First-principles data

Task: estimate the PBE+D3(BJ) result for NbOBrI [C2].
Answer: enthalpy of formation -1.6 eV/atom

Q: What does HSE06 hybrid DFT give for Cd(Al) in AlYO3 [R-3c, no. 167] (site fraction 1/8)?
A: The calculated widest DOS gap near the Fermi level E_F is 5.660 eV, the calculated HOMO-LUMO energy gap ΔE_HL is 0.000 eV, the net μ_spin per cell is 1 Bohr magnetons and the largest on-site spin moment is 0.106 Bohr magnetons.

Task: estimate the PET-MAD-S 1.6 (machine-learned potential) result for Ga4SbP3 [P-43m, no. 215].
Answer: enthalpy of formation -0.4 eV/atom

Task: estimate the r2SCAN+rVV10 result for Bi(Sn) in SnFe3 [P6_3/mmc, no. 194] (site fraction 1/6).
Answer: DOS within ~0.4 eV of E_F 0.511 states/eV per atom, spin polarisation near the Fermi level -25.01 %, net μ_spin per cell 46.18 Bohr magnetons and largest on-site spin moment 2.667 Bohr magnetons